Computed values

compound	space group	system	method	remark	result
Os	P6₃/mmc, #194	migration of the hydrogen interstitial	DFT-r2SCAN	this method missed its lab check on activation energies	migration barrier for diffusion in three dimensions (without zero-point energy) 0.72 eV; migration barrier for diffusion in three dimensions (with zero-point energy) 0.80 eV
Si₂₇C₁₈O₄₅H₅₄ model of porous organosilicate glass (SiCOH) with two methyls for every three silicon atoms	-	reaction Si-CH3 + HCl → Si-Cl + CH4 of one molecule with one Si-CH3 bond, TS at a single typical site (before reaction: bond length 1.84 Å, Si under attack with 3 O and 1 C neighbors, departing C with 3 H and 1 Si at 111°, 111° and 112° to the bond)	r²SCAN+rVV10	the glass is a bond-switching model	Bader charge of the attacked Si 3.16 e; Bader charge of the leaving C -0.45 e; Bader charge of the molecule's Cl -0.71 e; Bader charge of the transferred H 0.09 e